## ordered Sn0.5Ge0.5 in F-43m
GFN1-xTB (tight binding) results
shear modulus (Hill average): 22.94 GPa
Young's modulus (Hill average): 61.58 GPa
energy relative to the wurtzite structure: -19.75 meV/atom
Poisson's ratio (Hill average): 0.342
Vickers hardness (empirical estimate): 3.464 GPa
longitudinal speed of sound in a polycrystal: 4.126 km/s

## Se2Sn3Te in P-3m1, -0.75% biaxial strain in the (0001) plane
DFT (PBEsol) results
volume: 27.5 Å³ per atom